DFT results

At the r2SCAN + T-matrix and Boltzmann transport level, W_{Al} in 2H-AlN (charge state +3, free-carrier scattering neglected, defect concentration 1 × 10²⁰ cm⁻³, directionally averaged) (remark: this method missed its lab check on dopants that give free carriers) shows a lattice thermal conductivity at room temperature with defect scattering from the mass difference only of 122 W/m-K.
At the harmonic transition-state theory on rev-vdW-DF2 level, MoOCl2* → MoOCl* + Cl* on the Mo/N-terminated β-Mo2N(001) surface (remark: this method missed its lab check on barriers) shows a log10 of the forward rate constant in s⁻¹ at 200 °C of 12.3, a log10 of the forward rate constant in s⁻¹ at 300 °C of 12.4, a log10 of the forward rate constant in s⁻¹ at 400 °C of 12.4 and a log10 of the reverse rate constant in s⁻¹ at 300 °C, per site at unit coverages of 7.5.
At the r2SCAN+rVV10 level, a full inhibitor layer of isopropanol (bound by iPrOH + OH* → C3H7O* + H2O) on methylated amorphous SiO2 (a model of SiOCH), with 2.8 Si-CH3 and 1.4 OH per nm² (1.45 nm² cell, 0.7 molecules per nm²) (remark: another form might fill its gaps; one patch of a glass that a learned potential made; the slab may have a lower form; this layer may not form) shows a slab HOMO energy vs. vacuum of -7.24 eV and a lowest unoccupied level of the slab relative to vacuum of -1.34 eV.
At the PBEsol on r2SCAN geometries level, Mo migration by the vacancy mechanism in Ru (P63/mmc) (on Ru's site, paired with a vacancy of Ru) (remark: not checked against measurements) shows an activation energy for migration in three dimensions of 2.40 eV, a peak energy of the highest impurity–vacancy exchange step, measured from the most strongly bound impurity–vacancy pair of 1.64 eV and a vacancy–solute binding energy, positive for attraction of 0.02 eV.
At the PBE0-D3(BJ)//ωB97X-D3(BJ) level, dissociative electron ionisation of an isolated GaFCl2 molecule into GaCl2⁺, atomic fluorine and 2 outgoing electrons (remark: not checked against measurements) shows a reaction threshold energy from thermochemistry at 0 K of 13.17 eV.
At the r²SCAN level, an In atom (bonded to 5 O; 3.02 Å from the defect) at an O vacancy holding one H (charge +1; as H on metal; the missing O was bonded to 3 In; nearest metals In at 2.2 Å, In at 2.2 Å, In at 3.0 Å, Zn at 3.2 Å and In at 3.7 Å) in amorphous InGaZnO4 of low density (4.75 g/cm³) (remark: such values missed their lab check, which had only other elements; a learned potential made the glass) shows a quadrupole coupling constant C_Q of ¹¹⁵In of 379 MHz and a quadrupolar asymmetry parameter η_Q of 0.13.
At the PBE0-D3(BJ)//ωB97X-D3(BJ) level, the reaction C2F5Cl(g) + e⁻ → CF2Cl⁺(g) + CF3(g) + 2e⁻ (parent molecule: chloropentafluoroethane) shows a reaction threshold energy from thermochemistry at 0 K of 12.24 eV.
According to BEEF-vdW on rescaled rev-vdW-DF2 geometries, outward B diffusion at CoSi2(111) (Si-terminated) (2.0 B/nm², most stable site at 2.58–5.16 Å depth → most stable site at depth ≤ 2.58 Å) (remark: not checked against measurements; the thin clean slab is slightly more stable with its upper planes slid) has an overall electronic energy barrier (w/o ZPVE) of 0.46 eV.
As measured, TaN (P-6m2) has a = 2.925, c = 2.876 Å (δ, WC type, N-deficient, TaN0.80-TaN0.90). At the GGA-PBEsol level, θ-TaN (P-6m2) shows a lattice parameter a of 2.924 Å and a c-axis lattice parameter of 2.871 Å.
According to PBE0-D3(BJ)//ωB97X-D3(BJ), the gas-phase dissociative ionization e⁻ + InMe2(OH) → InMe(OH)⁺ + CH3 + 2 e⁻ (remark: not checked against measurements) has a reaction threshold energy from thermochemistry at 0 K of 9.19 eV.
According to DD-r2SCAN, Au_{i} in 4H-SiC (ground-state configuration in each charge state) (remark: not checked against measurements) has a lowest principal value of the elastic dipole tensor for q = +1, E_F = E_VBM (positive = expansive) of 23.3 eV, an intermediate principal double-force moment of the defect (elastic dipole, positive = expansive), charge +1, Fermi level at the top of the valence band of 27.0 eV and a largest elastic dipole eigenvalue at charge +1, Fermi energy at the valence-band maximum (positive if the lattice expands) of 27.4 eV.
According to r2SCAN-D4//ωB97X-D3(BJ), the reaction ClOF(g) → ClO(g) + F(g) (remark: not checked against measurements) has a BDE at 0 K of 1.68 eV.
At the TASK on r2SCAN geometries level, Cl-doped β-Ga2O3 (C2/m, 2.78% of O sites substituted, 1.6×10²¹ cm⁻³) (ordered neutral dopants, 3 Ga neighbors (1 tetrahedral), undoped-host lattice (r2SCAN), site sym. m, w/o SOC) (remark: the same calculation in HSE06 missed its lab check) shows a calculated change in E_g on adding as many electrons to the undoped host in jellium of -0.056 eV, an upward shift of the absorption onset energy (pristine host, same electron density, uniform neutralising background) of 1.247 eV, an electron optical effective mass (undoped host, same electron concentration, jellium background) of 0.490 m_0 and an unscreened plasma energy ħω_p of the undoped host at the same electron density in jellium of 2.11 eV.
At the r2SCAN+SOC level, Sn3PdSr (I4mm) (crystal structure from r2SCAN) shows a product of bulk resistivity and electron mean free path for current along a, with constant mean free path of 18.5 ×10⁻¹⁶ Ω m², a product of bulk resistivity and electron mean free path for current along c, with constant mean free path of 25.0 ×10⁻¹⁶ Ω m² and a product of bulk resistivity and electron mean free path ρ_0λ (constant λ, conductivity averaged over directions) of 20.3 ×10⁻¹⁶ Ω m².
According to RPBE//r2SCAN+rVV10, the reaction O(surface) + 2 HF(g) → 2 F(surface) + H2O(g) on fluorinated MgO(111), with 13.1 bridging F per nm², after replacing 2.2 O per nm² by 2 F each (0.92 nm² cell) (remark: not checked against measurements; a rebuilt layer, which a real surface needn't reach) has an integral reaction energy at this coverage, averaged from zero coverage of -1.12 eV and an interval-averaged reaction energy (coverage from 1.1/nm² to the current coverage) of -1.76 eV.
At the rev-vdW-DF2//r2SCAN+rVV10 level, bis(cyclopentadienyl)dimethylhafnium adsorbed on amorphous Si3N4 with 4.3 NH2 and 4.3 NH per nm² (1.16 nm² cell) (remark: not checked against measurements; one patch of a glass that a learned potential made; the slab has a lower form) shows a molecular adsorption energy, E(surface + molecule) − E(surface) − E(molecule) of -0.73 eV.
At the RPBE//PBE0-D3(BJ) level, the gas-phase reaction Al(CH3)2Cp → Al(cyclo[CCHCHCHCH])(CH3) + CH4 (remark: not checked against measurements) shows a molar enthalpy of reaction at 298 K of 169.6 kJ/mol.
According to transition-state theory on r2SCAN-D4//PBE0-D3(BJ), the gas-phase reaction In(OEt)3 + H2S → In(OEt)2(SH) + EtOH (remark: not checked against measurements; the reactants first form a complex; the barrier from the reactants' complex may be much higher; at the collision or kT/h limit) has a decadic logarithm of the rate per molecule (s⁻¹) at T = 200 °C with 100 Pa of the co-reactant of 6.8.
At the r2SCAN-D4//ωB97X-D3(BJ) level, the gas-phase ligand exchange SiH3N(CH3)2 + Al(CH3)3 → SiH3CH3 + Al(N(CH3)2)(CH3)2 (remark: not checked against measurements) shows a Δ‡H at 298 K (singlet PES, referenced to separated reactants) of -2.3 kJ/mol.
According to one-shot HSE06 on r2SCAN+rVV10 orbitals and geometries, a freestanding (112)-oriented tetragonal ZrO2 (P42/nmc) thin film with a thickness of 8 cation layers (orientation referred to a 3.6 Å × 3.6 Å × 5.2 Å cell, in-plane strain ε_xx = ε_yy = +1.5%, uncovered faces) (remark: not checked against measurements; it may have no barrier to the lower form; only metastable; the k-mesh can miss a band edge) has an ionisation energy (mean of both faces) of 7.04 eV, a mean electron affinity of the two faces of 1.92 eV and a calculated band-gap energy (counting any surface states) of 5.12 eV.
At the B3LYP-D4/C-PCM level, the second intermediate in the aqueous cleavage of the Si-Si bond of Si(SiH3)2(OH)-SiH3 (a cluster model of silicon) by F⁻ (6 further explicit waters, etchant at 1 mol/L, associative path; at this point: with the bond broken and a new group on the center) shows a Si–Si(leaving group) distance of 4.158 Å, a Si–F bond distance (new bond) of 1.645 Å and an angle θ between the newly formed bond and the bond to the leaving group (LG) of 107 deg.
At the r2SCAN+rVV10 on r2SCAN geometries level, a single Ru impurity atom in glassy SiO2 with 1 OH group to 6 Si (electron chemical potential at midgap) (remark: not checked against measurements; the glass is a bond-switching model) shows a charge state with the lowest formation energy of 1 e.
According to r2SCAN+rVV10, the reaction O-[C5H13O2Si]* + Hf(MeCp)2Me(OMe) → O-Hf(MeCp)2(OMe)* + [C5H13O2Si]Me* (Hf(MeCp)2Me(OMe) = methoxo(methyl)bis(methylcyclopentadienyl)hafnium) at a full inhibitor layer of trimethoxy(propyl)silane (bound by Si(nPr)(OMe)3 + H* → SiC5H13O2* + CH4O; 2.5 per nm²), less one molecule per cell, on amorphous HfO2 surface bearing 6.7 OH groups per nm² (1.19 nm² supercell) (remark: a spectator ligand has slipped on or left its metal; an unconfirmed saddle; one patch of a glass that a learned potential made) has a length of the reacting Si–C bond in the transition-state structure of 2.49 Å, a length of the reacting Hf–O bond in the transition-state structure of 2.29 Å, a length of the reacting Si–O bond in the transition-state structure of 1.75 Å and a length of the reacting Hf–C bond in the transition-state structure of 2.36 Å.
According to PW6B95-D3(BJ)//ωB97X-D3(BJ), the abstraction TiF4(g) + CH3(g) → TiF3(g) + CH3F(g) (remark: the same calculation in ωB97M-V missed its lab check on transition metals' reaction enthalpies) has an enthalpy change from reactants to products at 298 K of 71.4 kJ/mol.